First-principles data

When the short-circuited TiN(111)/wz-Al0.67Sc0.33N(0001)/TiN(111) heterostructure with each electrode terminated by its Ti plane (8 cation planes, ordered zigzag-chain alloy, strained rock-salt TiN (film lattice), abrupt monodomain, Mo replacing the metal of the top electrode's first plane, P toward the top interface) is calculated with r2SCAN+rVV10 (remark: the same calculation in HSE06 missed its lab check; the electrode is strained by up to 5.6%), the electron barrier (interface that the polarization points away from) is 0.68 eV, the electron barrier (interface that the polarization points toward) is 1.69 eV, the hole barrier (interface that the polarization points away from) is 2.69 eV and the hole barrier (interface that the polarization points toward) is 1.68 eV.
When a wurtzite-phase Al0.67Sc0.33N(0001) layer between two platinum (111) contacts held at the same potential (8 cation planes thick, ordered alloy with zigzag chains of the rarer cation, fcc Pt strained to fit the film, single domain, with 1/3 F added for each outermost cation at its top interface, polarized toward the top interface) is calculated with PBEsol on r2SCAN+rVV10 geometries (remark: the same calculation in HSE06 missed its lab check), the electron barrier (interface that the polarization points away from) is 1.43 eV, the electron barrier (interface that the polarization points toward) is 0.71 eV, the hole barrier (interface that the polarization points away from) is 1.16 eV and the hole barrier (interface that the polarization points toward) is 1.88 eV.